Calculations on a Si vacancy near the interface of SiO2 on the polar faces of 4H-SiC (model 3) (5.8 Å into 4H-SiC from interface 1 (Si face, (0001), 4H-SiC/SiO2), site bonded to 4 C) with TASK (remark: one site in one model; the same calculation in HSE06 missed its lab check) yield a thermodynamic transition level ε(-1/-2) relative to the 4H-SiC valence band maximum of 2.09 eV and a thermodynamic transition level ε(-2/-3) relative to the 4H-SiC valence band maximum of 2.57 eV.